| Compound | System | Method | Remark | Initial-state Zn 1s binding-energy shift (relative to its element's mean in the defect-free film) [eV] | Initial-state Zn 1s binding-energy shift (relative to the same atom without the defect) [eV] |
|---|---|---|---|---|---|
| gallium zinc oxide (amorphous, 1 Ga per 5 Zn) | Zn atom (bonded to 4 O; 2.55 Å from the defect) at an O vacancy holding two H (charge +2; as one H on metal and a hydroxyl; the missing O was bonded to 2 Ga and 1 Zn; nearest metals Ga at 1.4 Å, Zn at 1.9 Å, Ga at 2.3 Å, Zn at 3.6 Å and Zn at 3.6 Å) | r²SCAN | not checked against measurements; a learned potential made the glass; includes a lasting rearrangement of the glass; without the cell's charged background, about 0.2 eV higher per unit of positive charge; with the core hole its sign may differ | -0.10 | 0.02 |